At the SevenNet-0+D3(BJ) (machine-learned potential) level, 3R-MoSSe (space group R3m) ((0001) in-plane biaxial strain of -1%) shows a strain energy of 2.633 meV atom⁻¹ and a half-trace of the in-plane stress tensor (compression negative) of -2.328 GPa.

According to GFN1-xTB (tight binding), GeSi2N4 (space group R3m) (-1.5% axial strain in the [0001] direction) has a strain energy of 2.718 meV atom⁻¹ and an axial stress under uniaxial loading (tensile positive) of -6.175 GPa.

According to Stillinger-Weber (force field), wurtzite ZnSe ((0001) in-plane biaxial strain of -1%) has a strain energy of 1.580 meV atom⁻¹ and a half-trace of the in-plane stress tensor (compression negative) of -1.107 GPa.

According to DFT (LDA), α-KHF2 (space group I4/mcm) (-1.5% axial strain in the [110] direction) has a strain energy of 0.601 meV atom⁻¹ and an axial stress under uniaxial loading (tensile positive) of -1.046 GPa.

At the EAM (force field) level, CoNiCu2 (space group Imm2) (+3% axial strain in the [001] direction) shows a strain energy of 5.333 meV atom⁻¹ and an axial stress under uniaxial loading (tensile positive) of 4.696 GPa.

At the r²SCAN+rVV10 level, W4S7Se (space group P3m1) (ε_biax = +2.4% in the (0001) plane, all other strains zero) shows a strain energy of 19.31 meV atom⁻¹ and a half-trace of the in-plane stress tensor (compression negative) of 6.676 GPa.

At the DFT-PBEsol level, Lu2Si2O7 (space group Fd-3m) (-0.5% axial strain in the [110] direction) shows a strain energy of 0.337 meV atom⁻¹ and an axial stress under uniaxial loading (tensile positive) of -1.807 GPa.

At the PET-OMAD-S (machine-learned potential) level, Sc2GaN3 (space group P-3m1) (ε_biax = +1% in the (0001) plane, all other strains zero) shows a strain energy of 3.291 meV atom⁻¹ and a half-trace of the in-plane stress tensor (compression negative) of 4.866 GPa.

According to PET-OMat-S (machine-learned potential), InGaPSb (space group Cm) (-2.4% uniaxial strain along [001], other dimensions held) has a strain energy of 3.950 meV atom⁻¹ and an axial stress under uniaxial loading (tensile positive) of -1.883 GPa.

According to DFT-PBE, Ba2ZrTiO6 (space group P4/mmm) (+2% axial strain in the [110] direction) has a strain energy of 3.995 meV atom⁻¹ and an axial stress under uniaxial loading (tensile positive) of 4.670 GPa.

According to PBE+rVV10L, 1T-SnS2 (-1% axial strain in the [11-20] direction) has a strain energy of 0.833 meV atom⁻¹ and an axial stress under uniaxial loading (tensile positive) of -1.142 GPa.

At the GFN1-xTB (tight binding) level, NbTi3C4 (space group Pmmm) (ε_biax = +2.4% in the (001) plane, all other strains zero) shows a strain energy of 20.22 meV atom⁻¹ and a half-trace of the in-plane stress tensor (compression negative) of 13.40 GPa.